compound & space group & case & functional & deformation potential E_def of the valence band [eV] \\
\hline
Cu2ZnSiSe2S2 & P1 & temperature: 300, bands: hse06, carriers: holes, doping: 19 & strained cells' levels (r2SCAN, without spin-orbit coupling) & 1.5 \\
Ba3Sn2P4 & P21/c & - & strained cells' levels (r2SCAN, without spin-orbit coupling) & 1.6 \\